formula & measured & functional & E$_{form}$ [eV atom⁻¹] \\
\hline
B1 LaSe & formation enthalpy -398.5 kJ/mol (298 K) & PET-OMATPES (a learned potential that was trained on r2SCAN), at its own relaxed structure and not DFT's & -2.28 \\
pyrite-type RuSe$_{2}$ & formation enthalpy -175.3 kJ/mol (298 K) & SCAN & -0.51 \\